Calculated properties

We ran r²SCAN, from the optical spectrum on BaPdSi$_{3}$ (I4mm) and found that its ħω_p (Drude) is 5.02 eV.
We ran r²SCAN, from the optical spectrum on MgZr$_{4}$C$_{3}$ (R$\bar{3}$m) and found that its ħω_p (Drude) is 2.67 eV.
We ran PBEsol, from the optical spectrum on SrCu$_{9}$Zn$_{2}$ (I4$_{1}$/amd) (wavelength: 633, thickness: 10) and found that its ħω_p (Drude) is 4.50 eV.
We ran r²SCAN, from the optical spectrum on DyCuSn (P6$_{3}$mc) (wavelength: 231, thickness: 10) and found that its ħω_p (Drude) is 2.01 eV.
When Nb$_{4}$AlC$_{2}$ (P6$_{3}$/mmc) (wavelength: 633, thickness: 10) is calculated with r²SCAN, from the optical spectrum, the ħω_p (Drude) is 3.57 eV.
When Sr$_{2}$Rh$_{12}$Sn$_{7}$ (P$\bar{6}$) (wavelength: 633, thickness: 10) is calculated with PBEsol, from the optical spectrum, the ħω_p (Drude) is 1.81 eV.
When RbSrNb2O6 (P4/mmm) is calculated with r²SCAN+rVV10, from the optical spectrum, the ħω_p (Drude) is 3.83 eV.
We ran r²SCAN+rVV10, from the optical spectrum on Ti$_{2}$NbPd (P4/mmm) and found that its ħω_p (Drude) is 5.11 eV.
When Ti2GaC MAX phase (P63/mmc) is calculated with r²SCAN, from the optical spectrum, the ħω_p (Drude) is 3.89 eV.
We ran r²SCAN, from the optical spectrum on SrErCd4 (P6/mmm) (wavelength: 633, thickness: 10) and found that its ħω_p (Drude) is 4.10 eV.
When Ho$_{5}$NiPb$_{3}$ (P6$_{3}$/mcm) (wavelength: 300, thickness: 10) is calculated with PBEsol, from the optical spectrum, the ħω_p (Drude) is 2.34 eV.
We ran r²SCAN, from the optical spectrum on Pd2GaTe (P21/c) and found that its ħω_p (Drude) is 3.51 eV.